Computed values

| Compound | Symmetry | System | Method | Remark | Result |
|---|---|---|---|---|---|
| δ-AuSn | - | Ru-on-Au substitution, 1 in 16 | optB88-vdW | doubtful: it includes the strain energy of another functional's geometry | substitution energy 0.68 eV |
| SrSO2 | Aea2 | - | SevenNet-0 (machine-learned potential) | - | mean atomic volume 16.8 A^3/atom |
| WPd4 | I4/m | (001) surface, 3.8 Å film | HSE06 hybrid DFT | doubtful: it includes the strain energy of another functional's geometry | surface energy 1.93 J m-2 |
| antifluorite Mg2Si | - | Ir-on-Mg substitution, 1 in 32 | LAK | doubtful: the moment doesn't fit the electron count, so bands are partly filled on this k-mesh | net spin magnetization integrated over the cell 1.998 μB; highest spin magnetic moment among all atomic sites 0.780 μB |
| HfZrCSb | P-3m1 | (11-20) surface, 8.5 Å film | r2SCAN+SOC | doubtful: it includes the strain energy of another functional's geometry | surface energy 1.71 J m-2 |
| 1T-PdSe2 | - | - | HSE06 hybrid DFT | - | density of states N(E) averaged over approximately EF ± 0.4 eV 0.297 states/eV per atom |
| (100)-oriented Pt7Sn3 surface | C2/m | 15.2 Å film | r2SCAN+SOC | - | density of states N(E) averaged over approximately EF ± 0.2 eV 0.340 states/eV per atom |
| NaY3SiS7 | P63 | neutral Na self-interstitial, 24-atom cell | HSE06 hybrid DFT | - | calculated largest energy gap near the Fermi level 2.325 eV; calculated HOMO-LUMO gap 0.459 eV; net spin magnetization integrated over the cell 1 μB; highest spin magnetic moment among all atomic sites 0.322 μB |